[transition-state theory on optB88-vdW//r2SCAN+rVV10] bare C54-TiSi₂(001) slab, reaction MoO2Cl2 → MoO2Cl* + Cl* at a full inhibitor layer of aniline (bound by aniline → C6H6N* + H*; 4.5 per nm²), lateral cell area 1.57 nm², under 10 Pa of gas (remark: not checked against measurements; from a constrained structure, not a true saddle; the slab has a lower form; the top may be a constrained point on the way into the layer; with estimated vibrations): Arrhenius Ea of the reaction from the adsorbed state at 400 °C = 0.85 eV, log10 of the rate constant from the adsorbed state in s⁻¹ at 400 °C = 5.8, base-10 logarithm of the per-site forward rate in s⁻¹ at 400 °C, assuming no reverse reaction = -4.1
[transition-state theory on optB88-vdW//r2SCAN+rVV10] clean Co(0001) surface, reaction Ru(C6H6)(chd) → Ru(chd)* + C6H6* (Ru(C6H6)(chd) = (benzene)(1,3-cyclohexadiene)ruthenium), lateral cell area 0.84 nm², under 10 Pa of gas (remark: r2SCAN+rVV10 missed its lab check on sticking probabilities; a higher saddle may lie on the way; crowded by its periodic images; the adsorbed molecule has a nearly broken bond; the saddle may be that of another motion): Arrhenius Ea of the reaction from the adsorbed state at 250 °C = 0.50 eV, log10 of the rate constant from the adsorbed state in s⁻¹ at 250 °C = 7.8, base-10 logarithm of the per-site forward rate in s⁻¹ at 250 °C, assuming no reverse reaction = 4.2